DFT results

monoclinic Y3Sc5N8 [C2/m], neutral native Sc interstitial (Sc_i), 32-atom host supercell, chemical potentials taken from the elemental phases by DFT-HSE06 (remark: doubtful: it includes the strain energy of another functional's geometry) → defect formation energy 6.02 eV
cubic TiAl3, substitutional Cu impurity at the Ti site (Cu_Ti), substitution level 1/8 by DFT-HSE06 → substitution energy 1.63 eV
triclinic Pt7Ni4(100) [P-1], 9.1-Å-thick slab by DFT-r2SCAN (remark: doubtful) → surface energy 1.93 J/m²
Sc3NiAl3Si2, (10-10)-cut slab, about 11 Å thick, orientation given in the ordered crystal's axes, with magnesium in place of the outermost scandium by DFT-PBEsol → work function 3.93 eV